r2SCAN+SOC predicts that rhombohedral Sc4Rh2PtGa in R-3m, rhombohedral has a density of states within about 0.4 eV of the Fermi level of 0.498 states/eV per atom.
DFT-PBEsol gives the (100) tetragonal Mg2CdZn2Te5 surface in I-4m2, tetragonal (film thickness 6.7 Å) an ionization potential of 5.28 eV.
DFT (LDA) predicts that the (0001) surface of WCuAl in P3112 (8.5 Å film) has a work function of 4.59 eV.
r2SCAN+D3(BJ)+SOC predicts that an Al-on-Ge substitution (Al_Ge) (site 2 of 4) in orthorhombic Zr2CuGe4 in Cmcm, orthorhombic (dopant: Al, 12.5%) has a density of states within about 0.4 eV of the Fermi level of 0.318 states/eV per atom.
MACE-MPA-0 (machine-learned potential) gives tetragonal LaRuIrGa2 in I-4m2, tetragonal a bulk modulus of 95 GPa.
DFT-PBEsol gives a neutral Ti-on-Ta antisite (Ti_Ta) in trigonal TiTaC in P3m1, trigonal (vs. pure elements, 27 atoms/cell) a formation energy of -0.04 eV.
MN12-SX gives orthorhombic Zn4Se3Te in Pmm2, orthorhombic a computed widest gap near the Fermi level of 2.080 eV and a computed gap between filled and empty levels of 2.080 eV.
DFT-r2SCAN predicts that the (10-10) hexagonal NbNi2Al surface in P63/mmc, hexagonal (film thickness 10.4 Å) has a density of states within about 0.2 eV of the Fermi level of 0.846 states/eV per atom.